Simulation summary

Crystal; Method; Remark; Result
cubic MgPd(111) grown on antifluorite K₂Te(111); r²SCAN+rVV10; this method failed a lab check: work of separation; work of separation 0.58 J m⁻²
cubic Pd₃Sn(110) grown on cubic ZnAl₂O₄(110); r²SCAN+rVV10; this method failed a lab check: work of separation; work of separation 1.43 J m⁻²
tetragonal VNi₃(112) grown on rhombohedral NiS(10-11); r²SCAN+rVV10; -; "work of separation 2.78 J m⁻²; minimum interfacial distance 2.07 Å; CPD -0.13 eV"
Cmcm Ta3N5(001) on I41/a BaMoO4(101); r²SCAN+rVV10; -; "work of separation 1.33 J m⁻²; minimum interfacial distance 2.13 Å; interfacial dipole energy 2.96 eV"
orthorhombic YAlO₃(001) grown on orthorhombic GeSe(001); r²SCAN+rVV10; -; "work of separation 0.69 J m⁻²; minimum interfacial distance 1.89 Å; interfacial dipole energy -0.17 eV"
α-Pt₂Si(100) grown on orthorhombic Zn₂SnO₄(001) [spinel (100)]; r²SCAN+rVV10; this method failed a lab check: work of separation; work of separation 1.47 J m⁻²
rhombohedral NiS(10-11) grown on tetragonal BaS₃(001); r²SCAN+rVV10; this method failed a lab check: work of separation; work of separation 0.69 J m⁻²
tetragonal CuInS₂(110) grown on half-Heusler DyNiSb(110); r²SCAN+rVV10; -; "work of separation 1.47 J m⁻²; minimum interfacial distance 2.29 Å; interfacial dipole energy 1.19 eV"
orthorhombic Sr₂Ta₂O₇(010) grown on orthorhombic FeSe₂(101); r²SCAN+rVV10; -; "work of separation 0.37 J m⁻²; minimum interfacial distance 3.13 Å; interfacial dipole energy 0.24 eV"
trigonal SrMg₂N₂(10-11) grown on trigonal B₂O₃(01-11); r²SCAN+rVV10; -; "work of separation 1.20 J m⁻²; minimum interfacial distance 1.47 Å; interfacial dipole energy -1.57 eV"
hexagonal NdGa₂(10-12) grown on cubic SrSe(100); r²SCAN+rVV10; this method failed a lab check: work of separation; work of separation 0.98 J m⁻²
P4/mmm TiAl(110) on Cmcm Sr3Sn2O7(100); r²SCAN+rVV10; this method failed a lab check: work of separation; work of separation 1.64 J m⁻²
Fd-3m ZrMo2(100) on Pm-3m KNiF3(100); r²SCAN+rVV10; this method failed a lab check: work of separation; work of separation 2.22 J m⁻²
Cu(001) on GeO2(100) (rutile structure); r²SCAN+rVV10; this method failed a lab check: a work of adhesion's change between two substrates; "work of separation 1.04 J m⁻²; min(W_sep, 2γ_metal) 1.04 J m⁻²; contact angle (CA) 119 deg"
hexagonal K₃P(10-10) grown on monoclinic As₂Te₃(100); r²SCAN+rVV10; -; "work of separation 0.48 J m⁻²; minimum interfacial distance 3.29 Å; interfacial dipole energy -2.17 eV"
P-3m1 Ta2C(0001) on Pm-3m MgAg(111); r²SCAN+rVV10; -; "work of separation 2.99 J m⁻²; minimum interfacial distance 2.67 Å; CPD 1.14 eV"
Bi(0001) deposited on NaCl(001) (rock salt type); r²SCAN+rVV10; this method failed a lab check: a work of adhesion's change between two substrates; "work of separation 0.21 J m⁻²; min(W_sep, 2γ_metal) 0.21 J m⁻²; contact angle (CA) 110 deg"
hexagonal InGaO₃(11-20) grown on anti-bixbyite Mg₃P₂(100); r²SCAN+rVV10; -; "work of separation 1.95 J m⁻²; minimum interfacial distance 1.91 Å; interfacial dipole energy -1.10 eV"
P-3m1 Ge2As2Te5(0001) on Pca21 ZrO2(100); r²SCAN+rVV10; -; "work of separation 0.37 J m⁻²; minimum interfacial distance 3.08 Å; interfacial dipole energy -0.42 eV"
monoclinic As₂Te₃(001) grown on orthorhombic CaBr₂(100); r²SCAN+rVV10; -; "work of separation 0.14 J m⁻²; minimum interfacial distance 3.50 Å; interfacial dipole energy -0.32 eV"
cubic LaPd₃(100) grown on orthorhombic SrZrO₃(010); r²SCAN+rVV10; this method failed a lab check: work of separation; work of separation 2.24 J m⁻²
orthorhombic IrGe(001) grown on fcc Cu(100); r²SCAN+rVV10; -; "work of separation 2.79 J m⁻²; minimum interfacial distance 2.25 Å; CPD 0.06 eV"
TiO₂(110) (P4₂/mnm) grown on c-BN(110); r²SCAN+rVV10; -; "work of separation 0.38 J m⁻²; minimum interfacial distance 1.51 Å; interfacial dipole energy -0.85 eV"
orthorhombic Pt₃Ge₂(001) grown on tetragonal MoO₂(100); r²SCAN+rVV10; -; "work of separation 0.70 J m⁻²; minimum interfacial distance 1.85 Å; CPD -1.38 eV"
Fm-3m LaS(100) on R-3m Pt2Te3(0001); r²SCAN+rVV10; -; "work of separation 1.01 J m⁻²; minimum interfacial distance 3.21 Å; CPD -2.66 eV"
orthorhombic LaYO₃(110) grown on rhombohedral Ba₃Nb₂O₈(0001); r²SCAN+rVV10; -; "work of separation 1.34 J m⁻²; minimum interfacial distance 2.49 Å; interfacial dipole energy 1.68 eV"
bcc K(100) grown on stannite Ag₂ZnSnS₄(001); r²SCAN+rVV10; this method failed a lab check: work of separation; work of separation 0.80 J m⁻²
I-42d CuGaSe2(110) on Fd-3m Ge(110); r²SCAN+rVV10; -; "work of separation 1.60 J m⁻²; minimum distance across the interface 2.32 Å; dipole at the interface -0.01 eV"
Pnnm RuAs2(010) on P63mc InN(10-10); r²SCAN+rVV10; -; "work of separation 1.08 J m⁻²; minimum interfacial distance 1.89 Å; interfacial dipole energy 0.37 eV"
R-3m Pt3Te4(0001) on P4/nmm LaCuOS(001); r²SCAN+rVV10; this method failed a lab check: work of separation; work of separation 0.87 J m⁻²
P-3m1 Ta2C(0001) on Fm-3m Rh(111); r²SCAN+rVV10; -; "work of separation 6.38 J m⁻²; minimum interfacial distance 2.44 Å; CPD -0.17 eV"
I4/mmm SrO2(001) on R-3m GeSb2Te4(0001); r²SCAN+rVV10; -; "work of separation 0.35 J m⁻²; minimum interfacial distance 3.28 Å; interfacial dipole energy -0.13 eV"